Computed values

With r²SCAN+rVV10, we obtain for Y$_3$BiSb$_2$ (P$\bar{3}$m1, no. 164) a K$_0$ of 64 GPa.

With r²SCAN+rVV10, we obtain for Ag$_3$BrCl$_2$ (Cc, no. 9) an Ag 4d PDOS per atom integrated over occupied states of 9.9, an occupied Ag 4d band center relative to the valence band maximum of -2.36 eV, a Br 4p PDOS per atom integrated over occupied states of 5.5, an occupied Br 4p band center relative to the valence band maximum of -2.69 eV, a Cl 3p PDOS per atom integrated over occupied states of 5.6 and an occupied Cl 3p band center relative to the valence band maximum of -3.00 eV.

Calculations on Mg$_6$Pd$_2$Ga (Immm, no. 71) with r2SCAN meta-GGA yield a Pd 4d projected DOS at the Fermi level (states/eV per Pd atom) of 0.11, a Ga 4s projected DOS at the Fermi level (states/eV per Ga atom) of 0.050 and a Ga 4p projected DOS at the Fermi level (states/eV per Ga atom) of 0.49.

With r2SCAN meta-GGA, we obtain for FePd$_6$Au$_2$ (C2/m, no. 12) a net magnetic moment μ of 0.56 Bohr magnetons per atom.

With r²SCAN+rVV10, we obtain for Fr6H5I (C2/m) a theoretical smallest direct band-gap energy E$_g$,dir of 2.98 eV, a theoretical band gap including spin-orbit coupling of 2.95 eV and a theoretical direct gap E$_g$,dir with spin-orbit coupling included of 2.97 eV.

Calculations on TiRuRhSb (I$\bar{4}$m2, no. 119) with r2SCAN meta-GGA yield a d$_{NN}$(Ru–Sb) of 2.75 Å, a d$_{NN}$(Ti–Rh) of 2.75 Å and a d$_{NN}$(Ti–Ru) of 2.75 Å.

With r²SCAN+U, we obtain for TbNi(SO₄)(OH)₃ (Pnma) an electron effective mass along a of 42 mₑ.

With r2SCAN meta-GGA, we obtain for Sr3Al2Ge2 (Immm) a shear modulus G of 33.1 GPa, a tensile modulus of 79.4 GPa, a Poisson coefficient of 0.20, a ρ of 3.87 g/cm³, a bulk modulus of 43.7 GPa and a universal elastic anisotropy index of 0.17.

With r2SCAN meta-GGA, we obtain for HgV$_2$O$_6$ (Pbca, no. 61) a bulk modulus divided by modulus of rigidity of 2.18, a speed of longitudinal sound waves of 5.14 km s⁻¹, a transverse acoustic velocity of 2.74 km s⁻¹, a v$_m$ of 3.06 km s⁻¹, a θ$_{Debye}$ of 401 K and a minimum lattice thermal conductivity of 1.1 W m-1 K-1.

Calculations on Co$_2$Zn (I4/mmm, no. 139) with r2SCAN meta-GGA yield a theoretical band-gap energy of 0.00 eV.

With r2SCAN meta-GGA, we obtain for Sc$_3$AuAl$_3$Si$_2$ (P$\bar{6}$2m, no. 189) a d$_{NN}$(Al–Si) of 2.56 Å, a d$_{NN}$(Au–Al) of 2.62 Å and a d$_{NN}$(Sc–Au) of 2.81 Å.

With r2SCAN meta-GGA, we obtain for PtAu$_8$Zn$_2$ (C2/m, no. 12) a formation energy from the elements of -0.09 eV atom⁻¹.

Calculations on Ra$_2$MnSi$_2$O$_7$ (P$\bar{4}$2$_1$m, no. 113) with r²SCAN+U yield an AFM–PM transition temperature T$_N$ of 2.9 K, a mean-field transition temperature T$_{MF}$ of 5.0 K, an asymptotic Curie temperature of -4.8 K, a bandwidth of the spin-wave dispersion of 0.53 meV, a maximum magnon velocity of 0.32 km s⁻¹ and a spin-wave velocity along the slowest direction of 0.08 km s⁻¹.

Calculations on YbCoC$_2$ (Amm2, no. 38) with r2SCAN meta-GGA yield a net magnetic moment μ of 0.23 Bohr magnetons per atom.

Calculations on Fr$_2$NaAl$_3$F$_{12}$ (R$\bar{3}$m, no. 166) with r2SCAN meta-GGA yield a theoretical band-gap energy of 7.82 eV.

Calculations on MgAu$_2$Zn (P4/mmm, no. 123) with r2SCAN meta-GGA yield an Au 5d projected DOS at the Fermi level (states/eV per Au atom) of 0.051 and a Zn 3d projected DOS at the Fermi level (states/eV per Zn atom) of 0.005.